[r2SCAN-D4/SMD//B3LYP-D4] cleavage of the Ge-H bond in Ge(GeH3)(OH)2-H (Ge cluster model) by aqueous OH⁻, associative pathway, 3 additional explicit waters, etchant concentration 1 mol/L (remark: this method missed its lab check): Gibbs free energy of association of the separated reactants into the reactant complex at 25 °C = 6.7 kJ/mol, G(TS1) − G(separated reactants) for Ge–O formation at 25 °C = 33.7 kJ/mol, Gibbs free energy at 25 °C of adduct intermediate Int1 referenced to the infinitely separated reactants = 19.2 kJ/mol, free energy of the second transition state (Ge–H bond breaking) relative to the isolated reactants at 25 °C = 85.3 kJ/mol, Gibbs free energy change at 25 °C from the separated reactants to the second intermediate, with the bond broken and a new group bonded to the central atom = 70.2 kJ/mol, Gibbs free energy change at 25 °C from the separated reactants to the third transition state (2 H transfers) = 76.2 kJ/mol
[r2SCAN-D4/SMD//B3LYP-D4] hydrolysis of the Ge-H bond of Ge(SiH3)2(OH)-H (SiGe cluster model) in water, neat H₂O, direct path not via an adduct, 3 added explicit H₂O (remark: this method missed its lab check): Gibbs free energy of association of the separated reactants into the reactant complex at 25 °C = 11.0 kJ/mol, free energy change at 25 °C from the separate reactants to the transition state for Ge-O bond making, Ge-H bond breaking and 2 H transfers = 138.5 kJ/mol, product-complex free energy at 25 °C, referenced to the free reactants = 1.4 kJ/mol
[LC-ωPBE-D3(BJ)/SMD//B3LYP-D4] aqueous cleavage of the Ti-N bond of Ti(NH2)3-NHTi(NH2)3 (a cluster model of a nitrogen-rich nitride of Ti) by H2O2 (keeping its O-O bond), explicit solvation by 3 further H2O, 1 mol dm⁻³ etchant, mechanism in which the metal first coordinates the new ligand (remark: this method missed its lab check; includes the metal's uptake of water; the metal may hold too few waters; forms with a further bridge, which can be much lower, were left out): Gibbs free energy of association of the separated reactants into the reactant complex at 25 °C = -378.2 kJ/mol, relative free energy ΔG of IM1 at 25 °C (bond still intact, new ligand other than water at the metal centre, separated reactants taken as zero) = -400.8 kJ/mol, Gibbs free energy of the second transition state (H transfer) relative to the separated reactants at 25 °C = -400.9 kJ/mol, G(INT2) − G(separated reactants) at 25 °C (bond intact, new non-aqua ligand on the metal) = -436.1 kJ/mol, Gibbs free energy of TS3 (Ti-N bond cleavage) relative to the separated reactants at 25 °C = -390.3 kJ/mol, product-complex free energy at 25 °C, referenced to the free reactants = -494.3 kJ/mol
[ωB97M-V/SMD//B3LYP-D4] Si–Si bond scission by aqueous HF2⁻ in Si(GeH3)(SiH3)(OH)-SiH3 (SiGe cluster model), associative pathway, 3 additional explicit waters, etchant concentration 1 mol/L (remark: this method missed its lab check): Gibbs free energy of association of the separated reactants into the reactant complex at 25 °C = 20.0 kJ/mol, ΔG(separated reactants → TS1) for Si-F formation with 2 H transfers at 25 °C = 51.7 kJ/mol, Gibbs free energy at 25 °C of adduct intermediate Int1 referenced to the infinitely separated reactants = 37.2 kJ/mol, Gibbs free energy change at 25 °C from the separated reactants to the second intermediate, with the bond broken and a new group bonded to the central atom = 60.6 kJ/mol, Gibbs free energy change at 25 °C from the separated reactants to the third transition state (2 H transfers) = 68.1 kJ/mol, product-complex free energy at 25 °C, referenced to the free reactants = -96.8 kJ/mol
[LC-ωPBE-D3(BJ)/SMD//B3LYP-D4] Si–H bond cleavage in SiH3-H by H2O in aqueous solution, neat H₂O, direct path not via an adduct, 3 added explicit H₂O (remark: this method missed its lab check): Gibbs free energy of association of the separated reactants into the reactant complex at 25 °C = 16.5 kJ/mol, free energy change at 25 °C from the separate reactants to the transition state for Si-O bond making, Si-H bond breaking and 4 H transfers = 126.4 kJ/mol, product-complex free energy at 25 °C, referenced to the free reactants = -37.9 kJ/mol
[LC-ωPBE-D3(BJ)/SMD//B3LYP-D4] aqueous cleavage of the B-O bond of B(OH)2-OSi(OH)3 (a cluster model of borosilicate glass) by HF with H3PO4, associative reaction path, 1 M etchant as a preformed complex, 3 added explicit waters (remark: this method missed its lab check): Gibbs free energy of association of the separated reactants into the reactant complex at 25 °C = 26.0 kJ/mol, G(TS1) − G(separated reactants) for B–F formation at 25 °C = 41.6 kJ/mol, Gibbs free energy at 25 °C of adduct intermediate Int1 referenced to the infinitely separated reactants = 15.5 kJ/mol, Gibbs free energy of the second transition state (H transfer) relative to the separated reactants at 25 °C = 25.8 kJ/mol, ΔG(separated reactants → adduct Int2) at 25 °C = 28.3 kJ/mol, Gibbs free energy of TS3 (B-O bond cleavage) relative to the separated reactants at 25 °C = 54.3 kJ/mol
[ωB97M-V/C-PCM//B3LYP-D4] breaking of the Sn-O bond in a cluster model of SnO2, Sn(OH)2F-OSn(OH)3, on reaction with OH⁻ in the aqueous phase, 3 extra explicit H2O, [etchant] = 1 M, hydrolysis pathway (remark: this method missed its lab check; includes the metal's uptake of water; the metal may hold too few waters; forms with a further bridge, which can be much lower, were left out): Gibbs free energy of association of the separated reactants into the reactant complex at 25 °C = -176.8 kJ/mol, free energy change from the separate reactants to the Sn-O bond-breaking transition state at 25 °C = -130.3 kJ/mol, product-complex free energy at 25 °C, referenced to the free reactants = -153.3 kJ/mol
[PBE0-D3(BJ)/SMD//B3LYP-D4] aqueous oxidation of the Si-H bond of Si(SiH3)(PH2)(OH)-H (a cluster model of silicon with phosphorus) by H2O2, explicit solvation by 3 extra waters, 1 molar etchant, oxidation in more than one elementary step (remark: this method missed its lab check): Gibbs free energy of association of the separated reactants into the reactant complex at 25 °C = 15.3 kJ/mol, Gibbs free energy of the intermediate (adduct) relative to the separated reactants at 25 °C = 72.1 kJ/mol, ΔG(25 °C) for separated reactants → TS2 (Si–H and O–O cleavage with H–O formation and H transfer) = 99.2 kJ/mol, product-complex free energy at 25 °C, referenced to the free reactants = -423.7 kJ/mol
[ωB97M-V/SMD//B3LYP-D4] aqueous cleavage of the Si-O bond of Si(OH)3-OB(OH)3⁻ (a cluster model of borosilicate glass) by acid hydrolysis with H3O⁺, associative pathway, 3 additional explicit waters, etchant concentration 1 mol/L (remark: this method missed its lab check): Gibbs free energy of association of the separated reactants into the reactant complex at 25 °C = -19.3 kJ/mol, G(TS1) − G(separated reactants) for Si–O formation at 25 °C = 37.5 kJ/mol, Gibbs free energy of the intermediate (adduct) relative to the separated reactants at 25 °C = 33.2 kJ/mol, free energy at 25 °C of the transition state TS2 for Si–O cleavage with 2-fold H transfer relative to the reactants at infinite separation = 45.3 kJ/mol, product-complex free energy at 25 °C, referenced to the free reactants = -6.5 kJ/mol
[r2SCAN-D4/SMD//B3LYP-D4] In–N bond cleavage by aqueous HF in [In(OH)3–NH2]⁻ (a cluster model of InN in alkaline solution), explicit solvation by 3 further H2O, 1 mol dm⁻³ etchant, mechanism in which the metal first coordinates the new ligand (remark: this method missed its lab check; includes the metal's uptake of water; the metal may hold too few waters): Gibbs free energy of association of the separated reactants into the reactant complex at 25 °C = -93.1 kJ/mol, G(TS1) − G(separated reactants) for In–F formation at 25 °C = -66.2 kJ/mol, Gibbs energy with respect to the infinitely separated reactants of the intermediate with the bond intact and a new group other than water coordinated to the metal at 25 °C = -109.1 kJ/mol, free energy of the second transition state (In–N bond breaking) relative to the isolated reactants at 25 °C = -67.3 kJ/mol, product-complex free energy at 25 °C, referenced to the free reactants = -78.6 kJ/mol
[ωB97M-V/SMD//B3LYP-D4] aqueous Si(OH)3-CH2SiH3 + HF reaction (Si-C cleavage, SiC or SiCO cluster model), microsolvated by 2 additional H2O, c(etchant) = 1 mol/L, dissociative path (remark: this method missed its lab check): Gibbs free energy of association of the separated reactants into the reactant complex at 25 °C = 21.3 kJ/mol, Gibbs energy of the first transition state relative to the separated reactants (Si-C breaks and 2 H transfers, 25 °C) = 160.3 kJ/mol, Gibbs free energy of the intermediate (bond cleaved, nothing in its place) relative to the separated reactants at 25 °C = 123.3 kJ/mol, ΔG(TS2) vs. separated reactants (Si–F formation, 2 H transfers, 25 °C) = 143.1 kJ/mol, product-complex free energy at 25 °C, referenced to the free reactants = -84.9 kJ/mol
[ωB97M-V/SMD//B3LYP-D4] the aqueous cleavage of the Ge-H bond of Ge(SiH3)F2-H (a cluster model of SiGe) by water, 3 further explicit waters, in pure water, associative path (remark: this method missed its lab check): Gibbs free energy of association of the separated reactants into the reactant complex at 25 °C = 18.4 kJ/mol, Gibbs free energy of the first transition state (Ge-O bond formation and H transfer) relative to the separated reactants at 25 °C = 59.5 kJ/mol, Gibbs free energy of the intermediate (adduct) relative to the separated reactants at 25 °C = 34.1 kJ/mol, G(TS2) − G(separated reactants) for the Ge–H bond-breaking and H-transfer step at 25 °C = 118.9 kJ/mol, product-complex free energy at 25 °C, referenced to the free reactants = 0.6 kJ/mol
[PBE0-D3(BJ)/SMD//B3LYP-D4] Ge–Ge bond scission in the Ge model cluster GeH(GeH3)2–GeH3 by F⁻(aq), adduct-free direct pathway, 1 M etchant, 3 added explicit waters (remark: this method missed its lab check): Gibbs free energy of association of the separated reactants into the reactant complex at 25 °C = 33.7 kJ/mol, G(TS1) − G(separated reactants) for Ge-F formation and Ge-Ge cleavage at 25 °C = 151.1 kJ/mol, Gibbs free energy of the intermediate (bond cleaved, new group on the central atom) relative to the separated reactants at 25 °C = 143.3 kJ/mol, ΔG(separated reactants → TS2) for Ge–O bond formation with transfer of H at 25 °C = 165.8 kJ/mol, product-complex free energy at 25 °C, referenced to the free reactants = 91.2 kJ/mol
[LC-ωPBE-D3(BJ)/SMD//B3LYP-D4] breaking of the Si-O bond in a cluster model of SiO2, SiF3-OSi(OH)2F, on reaction with F⁻ in the aqueous phase, associative pathway, 3 additional explicit waters, etchant concentration 1 mol/L (remark: this method missed its lab check): Gibbs free energy of association of the separated reactants into the reactant complex at 25 °C = 14.7 kJ/mol, Gibbs free energy at 25 °C of adduct intermediate Int1 referenced to the infinitely separated reactants = -42.5 kJ/mol, ΔG_TS2 relative to the free reactants (Si-O bond forming, T = 25 °C) = -16.0 kJ/mol, ΔG(separated reactants → adduct Int2) at 25 °C = -34.7 kJ/mol, Gibbs free energy of the third transition state (Si–O cleavage with 2 H transfers) relative to the separated reactants at 25 °C = 1.0 kJ/mol, product-complex free energy at 25 °C, referenced to the free reactants = -30.8 kJ/mol
[ωB97M-V/C-PCM//B3LYP-D4] aqueous cleavage of the Si-O bond of Si(CH=CH2)(OH)2-OSiH3 (a cluster model of a low-k film or a silane's monolayer) by F⁻, associative pathway, 3 additional explicit waters, etchant concentration 1 mol/L (remark: this method missed its lab check): Gibbs free energy of association of the separated reactants into the reactant complex at 25 °C = 11.0 kJ/mol, G(TS1) − G(separated reactants) for Si–F formation at 25 °C = 37.3 kJ/mol, Gibbs free energy of the intermediate (adduct) relative to the separated reactants at 25 °C = 31.8 kJ/mol, free energy of the second transition state (Si–O bond breaking) relative to the isolated reactants at 25 °C = 56.4 kJ/mol, product-complex free energy at 25 °C, referenced to the free reactants = 26.2 kJ/mol
[LC-ωPBE-D3(BJ)/SMD//B3LYP-D4] aqueous cleavage of the Ti-N bond of Ti(OOH)(OH)2-NHTi(OH)3 (a cluster model of titanium nitride in peroxide) by HCl, pathway with the new ligand coordinating to the metal first, 3 additional explicit waters, preformed etchant complex at 1 mol/L (remark: this method missed its lab check; includes the metal's uptake of water; the metal may hold too few waters; forms with a further bridge, which can be much lower, were left out): Gibbs free energy of association of the separated reactants into the reactant complex at 25 °C = -13.8 kJ/mol, G(TS1) − G(separated reactants) for Ti–Cl formation at 25 °C = 15.4 kJ/mol, Gibbs energy with respect to the infinitely separated reactants of the intermediate with the bond intact and a new group other than water coordinated to the metal at 25 °C = -24.5 kJ/mol, free energy of the second transition state (Ti–N bond breaking) relative to the isolated reactants at 25 °C = 16.0 kJ/mol, product-complex free energy at 25 °C, referenced to the free reactants = -66.2 kJ/mol
[LC-ωPBE-D3(BJ)/SMD//B3LYP-D4] breaking of the Si–Cl bond in SiCl3-Cl by aqueous OH⁻, associative pathway, 3 additional explicit waters, etchant concentration 1 mol/L (remark: this method missed its lab check): Gibbs free energy of association of the separated reactants into the reactant complex at 25 °C = 33.5 kJ/mol, Gibbs free energy of the first transition state (Si-O bond formation and H transfer) relative to the separated reactants at 25 °C = 56.2 kJ/mol, Gibbs free energy of the intermediate (adduct) relative to the separated reactants at 25 °C = -83.0 kJ/mol, free energy of the second transition state (Si–Cl bond breaking) relative to the isolated reactants at 25 °C = -78.5 kJ/mol, product-complex free energy at 25 °C, referenced to the free reactants = -117.1 kJ/mol
[ωB97M-V/C-PCM//B3LYP-D4] aqueous cleavage of the Si-Si bond of Si(OSiH3)(SiH3)(OH)-SiH3 (a cluster model of silicon with oxygen) by HF2⁻, associative pathway, 3 additional explicit waters, etchant concentration 1 mol/L (remark: this method missed its lab check): Gibbs free energy of association of the separated reactants into the reactant complex at 25 °C = 26.5 kJ/mol, ΔG(separated reactants → TS1) for Si-F formation with 2 H transfers at 25 °C = 39.1 kJ/mol, Gibbs free energy at 25 °C of adduct intermediate Int1 referenced to the infinitely separated reactants = 33.9 kJ/mol, free energy of the second transition state (Si–Si bond breaking) with respect to the isolated reactants at 25 °C = 49.8 kJ/mol, Gibbs free energy change at 25 °C from the separated reactants to the second intermediate, with the bond broken and a new group bonded to the central atom = 39.0 kJ/mol, Gibbs free energy of TS3 (H transfer) relative to the separated reactants at 25 °C = 41.3 kJ/mol
[ωB97M-V/C-PCM//B3LYP-D4] aqueous cleavage of the Hf-O bond of Hf(OH)3-OY(OH)2(H2O) (a cluster model of doped or mixed HfO2) by F⁻, explicit solvation by 3 further H2O, 1 mol dm⁻³ etchant, mechanism in which the metal first coordinates the new ligand (remark: this method missed its lab check; includes the metal's uptake of water; the metal may hold too few waters; forms with a further bridge, which can be much lower, were left out): Gibbs free energy of association of the separated reactants into the reactant complex at 25 °C = -93.9 kJ/mol, G(TS1) − G(separated reactants) for Hf–F formation at 25 °C = -68.6 kJ/mol, Gibbs energy with respect to the infinitely separated reactants of the intermediate with the bond intact and a new group other than water coordinated to the metal at 25 °C = -151.4 kJ/mol, free energy of the second transition state (Hf–O bond breaking) relative to the isolated reactants at 25 °C = -85.8 kJ/mol, product-complex free energy at 25 °C, referenced to the free reactants = -90.4 kJ/mol
[ωB97M-V/SMD//B3LYP-D4] aqueous hydrolysis of the Si-N bond of Si(NH2)3-N(SiH3)2 (Si3N4 cluster model) assisted by ethylenediamine (EDA), associative pathway, 3 additional explicit waters, etchant concentration 1 mol/L (remark: this method missed its lab check): Gibbs free energy of association of the separated reactants into the reactant complex at 25 °C = 17.4 kJ/mol, Gibbs free energy of the first transition state (Si-O bond formation and H transfer) relative to the separated reactants at 25 °C = 69.5 kJ/mol, Gibbs free energy at 25 °C of adduct intermediate Int1 referenced to the infinitely separated reactants = 59.6 kJ/mol, Gibbs free energy of the second transition state (H transfer) relative to the separated reactants at 25 °C = 68.0 kJ/mol, ΔG(separated reactants → adduct Int2) at 25 °C = 2.9 kJ/mol, Gibbs free energy of TS3 (Si-N bond cleavage) relative to the separated reactants at 25 °C = 79.2 kJ/mol
[r2SCAN-D4/SMD//B3LYP-D4] breaking of the Ge-Si bond in a cluster model of SiGe, Ge(SiH3)(OH)2-SiH3, on reaction with F⁻ in the aqueous phase, associative pathway, 3 additional explicit waters, etchant concentration 1 mol/L (remark: this method missed its lab check): Gibbs free energy of association of the separated reactants into the reactant complex at 25 °C = 16.7 kJ/mol, G(TS1) − G(separated reactants) for Ge–F formation at 25 °C = 42.0 kJ/mol, Gibbs free energy at 25 °C of adduct intermediate Int1 referenced to the infinitely separated reactants = 33.4 kJ/mol, free energy of the second transition state (Ge–Si bond breaking) relative to the isolated reactants at 25 °C = 118.3 kJ/mol, Gibbs free energy change at 25 °C from the separated reactants to the second intermediate, with the bond broken and a new group bonded to the central atom = 112.1 kJ/mol, Gibbs free energy of TS3 (H transfer) relative to the separated reactants at 25 °C = 107.8 kJ/mol
[LC-ωPBE-D3(BJ)/SMD//B3LYP-D4] wet-etch step in which HCl in water breaks the In-N bond of the InN cluster model In(OH)F(H2O)-NHIn(OH)2(H2O), pathway with the new ligand coordinating to the metal first, 3 additional explicit waters, preformed etchant complex at 1 mol/L (remark: this method missed its lab check; includes the metal's uptake of water; the metal may hold too few waters; forms with a further bridge, which can be much lower, were left out): Gibbs free energy of association of the separated reactants into the reactant complex at 25 °C = -72.2 kJ/mol, G(TS1) − G(separated reactants) for In–Cl formation at 25 °C = -42.3 kJ/mol, Gibbs energy with respect to the infinitely separated reactants of the intermediate with the bond intact and a new group other than water coordinated to the metal at 25 °C = -89.8 kJ/mol, free energy of the second transition state (In–N bond breaking) relative to the isolated reactants at 25 °C = -17.6 kJ/mol, product-complex free energy at 25 °C, referenced to the free reactants = -79.2 kJ/mol
[ωB97M-V/C-PCM//B3LYP-D4] Si-Si bond cleavage in SiH2(OH)-SiH2SiH3 (a cluster model of silicon) by HF in aqueous solution, associative pathway, 3 additional explicit waters, etchant concentration 1 mol/L (remark: this method missed its lab check): Gibbs free energy of association of the separated reactants into the reactant complex at 25 °C = 23.7 kJ/mol, Gibbs free energy of the first transition state (Si-F bond formation and H transfer) relative to the separated reactants at 25 °C = 65.3 kJ/mol, Gibbs free energy at 25 °C of adduct intermediate Int1 referenced to the infinitely separated reactants = 58.4 kJ/mol, free energy of the second transition state (Si–Si bond breaking) with respect to the isolated reactants at 25 °C = 84.2 kJ/mol, Gibbs free energy change at 25 °C from the separated reactants to the second intermediate, with the bond broken and a new group bonded to the central atom = 71.9 kJ/mol, product-complex free energy at 25 °C, referenced to the free reactants = -96.3 kJ/mol
[r2SCAN-D4/SMD//B3LYP-D4] aqueous cleavage of the Si-C bond of Si(OH)3-CH2NH2 (a cluster model of a low-k film, as made or after a plasma) by HF, associative pathway, 3 additional explicit waters, etchant concentration 1 mol/L (remark: this method missed its lab check): Gibbs free energy of association of the separated reactants into the reactant complex at 25 °C = -43.8 kJ/mol, G(TS1) − G(separated reactants) for Si–F formation at 25 °C = -13.0 kJ/mol, Gibbs free energy of the intermediate (adduct) relative to the separated reactants at 25 °C = -30.9 kJ/mol, Gibbs free energy of TS2 (Si–C bond cleavage with H transfer) relative to the separated reactants at 25 °C = 70.5 kJ/mol, product-complex free energy at 25 °C, referenced to the free reactants = -140.7 kJ/mol